DFT results

r2SCAN predicts that ZnBeS₂ in Pmn2₁ has a mean Bader basin volume (Zn) of 12.6 Å³, a mean Bader basin volume (Be) of 2.1 Å³ and a mean Bader basin volume (S) of 26.3 Å³.
r2SCAN+U predicts that BaFeSn₂F₈ in P-1 has an elastic constant (C44) of 21.6 GPa, an elastic constant (C55) of 20.0 GPa, an elastic constant (C66) of 41.8 GPa, an elastic constant (C14) of -1.0 GPa, an elastic constant (C15) of -10.4 GPa and an elastic constant (C16) of 3.4 GPa.
HSE06 gives RbCeAuTe3 in Cmcm a computed band gap of 0.92 eV.
r2SCAN gives NiIrSb in P4/nmm a mean Bader charge (Ni) of -0.01 e, a mean Bader charge (Ir) of -0.56 e and a mean Bader charge (Sb) of 0.57 e.
r2SCAN gives NaAg₂HCl₄ in Fmm2 an electron mass (along c) of 0.30 m_e, an electron mass (along a) of 0.33 m_e and an electron mass (along b) of 0.43 m_e.
r2SCAN+rVV10 gives La5Sb2AsN in P4/mmm a field gradient Vzz (Sb) of -0.33 ×10²¹ V/m², a field gradient's asymmetry (Sb) of 0.00, a quadrupole coupling size (Sb) of 4.31 MHz, a highest NQR line (Sb) of 1.29 MHz, a field gradient Vzz (As) of -13.0 ×10²¹ V/m² and a field gradient's asymmetry (As) of 0.00.
r2SCAN gives V₂Co₃Ga in Cmmm a plasma frequency of 1.76 eV, a rms Fermi velocity of 2.04 ×10⁵ m/s, a resistivity times mean free path of 37.8 ×10⁻¹⁶ Ω m², a lowest plasma frequency of 0.70 eV, a highest plasma frequency of 2.14 eV and a resistivity times mean free path along best axis of 25.8 ×10⁻¹⁶ Ω m².
r2SCAN gives LaRh2Ga2 in P4/nmm an electrons per atom (filled shells, Ga 4s) of 1.1, a band centre from the Fermi level (filled shells, Ga 4s) of -6.81 eV, an electrons per atom (filled shells, Ga 4p) of 2.0 and a band centre from the Fermi level (filled shells, Ga 4p) of -2.91 eV.